Simulation summary

According to r2SCAN+rVV10, As2 Au1 Ba2 Pt1 (P-6m2) has a N(E_F) with SOC of 0.25 per eV per atom. According to r2SCAN meta-GGA, N6 U1 Y5 (C2/m) has a N(E_F) with SOC of 0.35 per eV per atom. At the r2SCAN meta-GGA level, Gd1 Sn6 V6 (P6/mmm) shows a N(E_F) with SOC of 0.44 per eV per atom. At the r2SCAN meta-GGA level, C2 Cs1 O6 Pb1 (C2/c) shows a N(E_F) with SOC of 0.24 per eV per atom. According to r2SCAN+rVV10, Bi4 Sr1 Ti3 (Fmmm) has a N(E_F) with SOC of 0.38 per eV per atom. At the r2SCAN meta-GGA level, Au2 Mg4 Zn1 (R-3m) shows a N(E_F) with SOC of 0.29 per eV per atom. At the r2SCAN meta-GGA level, La3Ni2Sn3 (Cmcm) shows a N(E_F) with SOC of 0.42 per eV per atom. At the r2SCAN meta-GGA level, Au4 Mg2 Zn3 (C2/m) shows a N(E_F) with SOC of 0.25 per eV per atom. At the r2SCAN meta-GGA level, BiInO4 (Cmmm) shows a N(E_F) with SOC of 0.014 per eV per atom. At the r2SCAN meta-GGA level, Ta1 Ti1 Zn4 (Pmmm) shows a N(E_F) with SOC of 0.49 per eV per atom and an E_coh with spin-orbit coupling of 3.13 eV atom⁻¹. According to r2SCAN meta-GGA, Al3 Au1 Ge2 La3 (P-62m) has a N(E_F) with SOC of 0.48 per eV per atom. According to r2SCAN meta-GGA, K3 O9 Os2 Y1 (P-3m1) has a N(E_F) with SOC of 0.26 per eV per atom and an E_coh with spin-orbit coupling of 5.11 eV atom⁻¹. At the r2SCAN meta-GGA level, Au3 Ti1 Zn5 (P6₃/mcm) shows a N(E_F) with SOC of 0.28 per eV per atom. According to r2SCAN meta-GGA, Pd1 Ta1 Ti2 (P4/mmm) has a N(E_F) with SOC of 0.83 per eV per atom. At the r2SCAN meta-GGA level, Hf2ZrNi4As4 (Pm) shows a N(E_F) with SOC of 0.16 per eV per atom. According to r2SCAN meta-GGA, B4 Th1 V1 (Cmmm) has a N(E_F) with SOC of 0.09 per eV per atom. According to r2SCAN+rVV10, Ag1 Sn1 Te3 (C2/m) has a N(E_F) with SOC of 0.15 per eV per atom. At the r2SCAN meta-GGA level, Ag1 Au1 Ga1 (P-6m2) shows a N(E_F) with SOC of 0.30 per eV per atom. At the r2SCAN meta-GGA level, P4 Pu1 U1 Y2 (P2/m) shows a N(E_F) with SOC of 0.54 per eV per atom. According to r2SCAN meta-GGA, Ba1 Ir2 Si2 (Fddd) has a N(E_F) with SOC of 0.52 per eV per atom. At the r2SCAN meta-GGA level, Au1 Ba1 Sn2 (Cmcm) shows a N(E_F) with SOC of 0.30 per eV per atom. At the r2SCAN meta-GGA level, Ac1 Cs2 F6 (P-62m) shows a N(E_F) with SOC of 0.92 per eV per atom. According to r2SCAN meta-GGA, Ba3 Rh2 Sn4 (C2/m) has a N(E_F) with SOC of 0.54 per eV per atom. At the r2SCAN meta-GGA level, Rh4Zn2AlSn (P4/mmm) shows a N(E_F) with SOC of 0.16 per eV per atom. At the r2SCAN meta-GGA level, Hf2S (P-3m1) shows a N(E_F) with SOC of 0.25 per eV per atom and an E_coh with spin-orbit coupling of 6.13 eV atom⁻¹. According to r2SCAN meta-GGA, Al3 Au2 Ca2 (C2/m) has a N(E_F) with SOC of 0.48 per eV per atom. According to r2SCAN meta-GGA, Ge1 Te2 Zr6 (P-62m) has a N(E_F) with SOC of 0.72 per eV per atom. According to r2SCAN meta-GGA, Ga3 Ni1 Pt12 (P4/mmm) has a N(E_F) with SOC of 0.90 per eV per atom. At the r2SCAN meta-GGA level, Au3 La6 Rh1 (P2₁/c) shows a N(E_F) with SOC of 0.97 per eV per atom. At the r2SCAN meta-GGA level, FeRuSb4 (P2/m) shows a N(E_F) with SOC of 0.24 per eV per atom. At the r2SCAN meta-GGA level, Ag2 Au1 Sn4 (C2/m) shows a N(E_F) with SOC of 0.36 per eV per atom. At the r2SCAN meta-GGA level, Pd3 W1 (Pmmn) shows a N(E_F) with SOC of 0.64 per eV per atom.